Computed values

At the HSE06 level, hexagonal BaCl₂ shows a calculated band-gap energy of 5.85 eV.
At the HSE06 level, Sr₂MgTeO₆ [C2/m, no. 12] shows a calculated band-gap energy of 4.58 eV.